Crystal & Space group & Theory & Remark & Energy of mixing from FeGaAl and FeZnAl in the I4mm structure [meV/atom] \\
\hline
Fe2ZnGaAl2 & Amm2 & HSE06 & doubtful: it includes the strain energy of another functional's geometry & 106.6 \\